DFT (r2SCAN) run on NiCo (R-3m), Cu(Co), 25% Cu-doped finished: cell length a = 2.465 angstrom, c-axis length = 24.41 angstrom, average of the 12 shortest interatomic distances from the doping site = 2.496 angstrom, change in average atomic volume = 0.919 %
DFT-PBEsol run on ZnNiGd (P31m), Ag(Ni) (9-fold site), sublattice concentration 1/9 finished: cell length a = 6.971 angstrom, c-axis length = 3.788 angstrom, average of the 9 shortest interatomic distances from the doping site = 2.883 angstrom, change in average atomic volume = 2.177 %
DFT (r2SCAN) run on Bi2Mn2Ca (P-3m1), Fe(Mn), sublattice concentration 1/12 finished: cell length a = 4.604 angstrom, c-axis length = 7.629 angstrom, average of the 7 shortest interatomic distances from the doping site = 2.945 angstrom, change in average atomic volume = -0.634 %
hybrid DFT (HSE06) run on InNiRbCl6 (P312) finished: cell length a = 6.448 angstrom, c-axis length = 7.433 angstrom, ρ_calc = 2.926 g/cc, mean nearest-neighbour distance = 2.539 angstrom, shortest interatomic distance = 2.429 angstrom
DFT (r2SCAN) run on Zn2Au2LaBa (P-3m1), Ga(Zn), 25% Ga-doped finished: cell length a = 4.636 angstrom, c-axis length = 8.306 angstrom, average of the 3 shortest interatomic distances from the doping site = 2.677 angstrom, change in average atomic volume = 0.439 %
DFT (r2SCAN) run on Zn3PdPt2Zr3 (P31m) finished: cell length a = 7.179 angstrom, c-axis length = 3.497 angstrom
DFT (r2SCAN) run on D019 Ir3Mo, Y(Mo), sublattice concentration 1/6 finished: cell length a = 5.536 angstrom, c-axis length = 4.429 angstrom, average of the 12 shortest interatomic distances from the doping site = 2.817 angstrom, change in average atomic volume = 2.153 %
DFT (r2SCAN) run on AlN (Fm-3m), Cl(N), 3.7% Cl-doped finished: cell length a = 4.090 angstrom, average of the 6 shortest interatomic distances from the doping site = 2.238 angstrom, change in average atomic volume = 3.942 %
DFT (r2SCAN) run on Ru5Zr4Y (P4/mmm) finished: cell length a = 3.281 angstrom, c-axis length = 16.52 angstrom, ρ_calc = 8.956 g/cc, mean nearest-neighbour distance = 2.809 angstrom, shortest interatomic distance = 2.759 angstrom
r2SCAN+D3(BJ) run on Sn3Nb2S10 (C2/m) finished: cell length a = 32.47 angstrom, unit-cell parameter b = 3.574 angstrom, c-axis length = 5.802 angstrom, ρ_calc = 4.254 g/cc, mean nearest-neighbour distance = 2.467 angstrom, conventional-cell β = 90.20 deg
DFT (r2SCAN) run on Chevrel-phase Mo3Te4, Mn(Mo), sublattice concentration 1/12 finished: cell length a = 10.38 angstrom, c-axis length = 11.80 angstrom, average of the 9 shortest interatomic distances from the doping site = 2.663 angstrom, change in average atomic volume = -1.554 %
DFT-PBEsol run on D019 InNi3, W(In), sublattice concentration 1/6 finished: cell length a = 5.214 angstrom, c-axis length = 4.174 angstrom, average of the 12 shortest interatomic distances from the doping site = 2.546 angstrom, change in average atomic volume = -1.745 %